First-principles data

crystal  symmetry  case  theory  remark  result
cubic copper (Cu)  #225  Mn-H pair (Mn on Cu's site and interstitial H), separated by 3.13 Å, 3 host atoms adjacent to both, 6 Cu around H, 108-site supercell  r2SCAN meta-GGA  not checked against measurements  pair binding energy (positive when binding is favorable) -0.030 eV
single cadmium adatom on a suspended pristine graphene membrane  -  -  HSE06+rVV10 on r²SCAN+rVV10 geometries  the same calculation in r2SCAN+rVV10 missed its lab check  −ΔE_ads at the most stable site, relative to the free atom 0.18 eV; penetration transition-state energy vs. free atom 13.32 eV
one Na atom on free-standing monolayer h-BN with a single B vacancy, at 4% biaxial tension  -  -  rev-vdW-DF2 on r²SCAN+rVV10 geometries  the same calculation in r2SCAN+rVV10 missed its lab check  −ΔE_ads at the most stable site, relative to the free atom 4.12 eV; penetration transition-state energy vs. free atom -1.82 eV; energy relative to an adatom on the pristine sheet at its deepest site -3.96 eV; E_TS for penetration vs. adatom on the pristine sheet -1.67 eV
single W atom on freestanding 1T-HfSe2 monolayer with one Se vacancy in the top Se layer  -  -  rev-vdW-DF2 on r²SCAN+rVV10 geometries  the same calculation in r2SCAN+rVV10 missed its lab check  −ΔE_ads at the most stable site, relative to the free atom 5.17 eV; energy relative to an adatom on the pristine sheet at its deepest site -0.25 eV